At the a dielectric-dependent hybrid+SOC level, PbSnO3/LaLuO3 on PbSnO3(001) (remark: this method failed a lab check: barrier for electrons) shows a conduction-band offset (LaLuO3 minus PbSnO3) of 3.432 eV.
According to HSE06+SOC, the Si0.0625Ge0.875Sn0.0625/Si0.25Ge0.75 interface, strained to Si0.25Ge0.75 (001) has a conduction-band offset (Si0.25Ge0.75 minus Si0.0625Ge0.875Sn0.0625) of -0.011 eV, a valence-band offset (Si0.0625Ge0.875Sn0.0625 minus Si0.25Ge0.75) of 0.320 eV, a calculated band gap E_g of Si0.0625Ge0.875Sn0.0625 of 0.615 eV and a calculated band gap E_g of Si0.25Ge0.75 of 0.925 eV.
At the HSE06+SOC level, AlAs/GaAs on GaAs(110) shows a conduction-band offset (GaAs minus AlAs) of -0.082 eV, a valence-band offset (AlAs minus GaAs) of -0.582 eV, a calculated band gap E_g of AlAs of 1.969 eV and a calculated band gap E_g of GaAs of 1.304 eV. In the lab, the interface of AlAs with GaAs shows a valence band offset of 0.55 eV (GaAs's edge is the higher, approximate, (001) superlattice, photoluminescence). In the lab, the interface of GaAs with AlAs shows a conduction band offset of 0.29 eV (AlAs's edge is the higher, 300 K).
According to HSE06+SOC, GaN/In0.25Al0.125Ga0.625N on GaN(0001) has a conduction-band offset (In0.25Al0.125Ga0.625N minus GaN) of -0.527 eV, a calculated band gap E_g of GaN of 3.223 eV and a calculated band gap E_g of In0.25Al0.125Ga0.625N of 2.449 eV.
According to HSE06+SOC, GaSb/In0.9375Al0.0625As0.75Sb0.25 on AlSb(001) has a conduction-band offset (In0.9375Al0.0625As0.75Sb0.25 minus GaSb) of -0.696 eV, a valence-band offset (GaSb minus In0.9375Al0.0625As0.75Sb0.25) of 0.394 eV, a calculated band gap E_g of GaSb of 0.466 eV and a calculated band gap E_g of In0.9375Al0.0625As0.75Sb0.25 of 0.163 eV.
At the HSE06+SOC level, the In0.9375Ga0.0625P/Cd0.9375Mg0.0625S0.9375Te0.0625 interface, strained to InP (110) (remark: this method failed a lab check: barrier for electrons) shows a conduction-band offset (Cd0.9375Mg0.0625S0.9375Te0.0625 minus In0.9375Ga0.0625P) of -0.116 eV.
According to HSE06+SOC, In0.125Al0.3125Ga0.5625N/GaN on GaN(10−10) has a conduction-band offset (GaN minus In0.125Al0.3125Ga0.5625N) of 0.010 eV, a calculated band gap E_g of In0.125Al0.3125Ga0.5625N of 3.237 eV and a calculated band gap E_g of GaN of 3.222 eV.
At the HSE06+SOC level, the GaAs0.4375Sb0.5625/Al0.375Ga0.625As0.5625Sb0.4375 interface, strained to InP (001) shows a conduction-band offset (Al0.375Ga0.625As0.5625Sb0.4375 minus GaAs0.4375Sb0.5625) of 0.253 eV, a valence-band offset (GaAs0.4375Sb0.5625 minus Al0.375Ga0.625As0.5625Sb0.4375) of 0.271 eV, a calculated band gap E_g of GaAs0.4375Sb0.5625 of 0.693 eV and a calculated band gap E_g of Al0.375Ga0.625As0.5625Sb0.4375 of 1.216 eV.
According to a dielectric-dependent hybrid+SOC, the PbTiO3/Ba0.5Sr0.5GeO3 interface, strained to PbTiO3 (001) (remark: this method failed a lab check: barrier for electrons) has a conduction-band offset (Ba0.5Sr0.5GeO3 minus PbTiO3) of -2.108 eV.
According to HSE06+SOC, the GaSb/AlP0.0625Sb0.9375 interface, strained to GaSb (001) has a conduction-band offset (AlP0.0625Sb0.9375 minus GaSb) of 0.401 eV, a valence-band offset (GaSb minus AlP0.0625Sb0.9375) of 0.501 eV, a calculated band gap E_g of GaSb of 0.589 eV and a calculated band gap E_g of AlP0.0625Sb0.9375 of 1.491 eV.
At the HSE06+SOC level, the MgS/Hg0.6875Zn0.3125S interface, strained to GaAs (001) shows a conduction-band offset (Hg0.6875Zn0.3125S minus MgS) of -2.083 eV, a valence-band offset (MgS minus Hg0.6875Zn0.3125S) of -1.414 eV, a calculated band gap E_g of MgS of 4.534 eV and a calculated band gap E_g of Hg0.6875Zn0.3125S of 1.037 eV.
According to HSE06+SOC, the InAs/Al0.125Ga0.875Sb interface, strained to GaSb (001) has a conduction-band offset (Al0.125Ga0.875Sb minus InAs) of 0.971 eV, a valence-band offset (InAs minus Al0.125Ga0.875Sb) of -0.517 eV, a calculated band gap E_g of InAs of 0.263 eV and a calculated band gap E_g of Al0.125Ga0.875Sb of 0.716 eV.
At the HSE06+SOC level, the In0.8125Ga0.1875As/In0.125Al0.875As0.8125Sb0.1875 interface, strained to InP (110) shows a conduction-band offset (In0.125Al0.875As0.8125Sb0.1875 minus In0.8125Ga0.1875As) of 0.950 eV, a valence-band offset (In0.8125Ga0.1875As minus In0.125Al0.875As0.8125Sb0.1875) of 0.302 eV, a calculated band gap E_g of In0.8125Ga0.1875As of 0.460 eV and a calculated band gap E_g of In0.125Al0.875As0.8125Sb0.1875 of 1.712 eV.
According to HSE06+SOC, the Al0.875Ga0.125As/Al0.125Ga0.875As0.9375P0.0625 interface, strained to GaAs (001) has a conduction-band offset (Al0.125Ga0.875As0.9375P0.0625 minus Al0.875Ga0.125As) of -0.057 eV, a valence-band offset (Al0.875Ga0.125As minus Al0.125Ga0.875As0.9375P0.0625) of -0.417 eV, a calculated band gap E_g of Al0.875Ga0.125As of 1.965 eV and a calculated band gap E_g of Al0.125Ga0.875As0.9375P0.0625 of 1.491 eV.
According to HSE06+SOC, In0.5Al0.5As/AlAs0.3125Sb0.6875 on InP(001) has a conduction-band offset (AlAs0.3125Sb0.6875 minus In0.5Al0.5As) of 0.389 eV, a valence-band offset (In0.5Al0.5As minus AlAs0.3125Sb0.6875) of -0.495 eV, a calculated band gap E_g of In0.5Al0.5As of 1.429 eV and a calculated band gap E_g of AlAs0.3125Sb0.6875 of 1.324 eV.
According to HSE06+SOC, the Cd0.125Mg0.875S/ZnSe interface, strained to ZnSe (001) has a conduction-band offset (ZnSe minus Cd0.125Mg0.875S) of -0.319 eV, a valence-band offset (Cd0.125Mg0.875S minus ZnSe) of -1.407 eV, a calculated band gap E_g of Cd0.125Mg0.875S of 4.050 eV and a calculated band gap E_g of ZnSe of 2.323 eV.